First-principles data

HSE06 hybrid DFT run on Pt2Ni3CuAl6 (space group Cm), Co(Pt) center (next to 8 Al, 1 Cu, 4 Ni and 1 Pt), 1 in 6 finished: N(E) within ~0.4 eV of EF = 0.249 states/eV per atom
TM run on Mn2Fe3Co (space group P3m1) finished: N(E) within ~0.4 eV of EF = 0.889 states/eV per atom, DOS spin polarization near EF = 59.49 %, maximum spin magnetic moment on a single atom = 2.422 Bohr magnetons
HISS run on LuAuIn (space group P31m) finished: N(E) within ~0.4 eV of EF = 0.238 states/eV per atom
DFT (PBEsol) run on HfTa2V3C6 (space group P4mm), neutral v(Ta) center (site 1 of 2), 48-atom cell finished: N(E) within ~0.4 eV of EF = 0.403 states/eV per atom
AM05 run on ZrTa2MoSiGe (space group C2) finished: N(E) within ~0.4 eV of EF = 0.695 states/eV per atom
r2SCAN-L run on HfCoIn5 (space group P4/mmm), neutral V(In) center (11-fold site), 28-atom cell finished: N(E) within ~0.4 eV of EF = 0.452 states/eV per atom
r2SCAN meta-GGA run on LaAg8Zn4 (space group I4/mmm), Mg(Ag) center (12-fold site), 6.25% Mg finished: N(E) within ~0.4 eV of EF = 0.385 states/eV per atom
HSE06 hybrid DFT run on La2Ga2Sn (space group P4/mbm), Al(Sn) center, 1 in 6 finished: N(E) within ~0.4 eV of EF = 0.425 states/eV per atom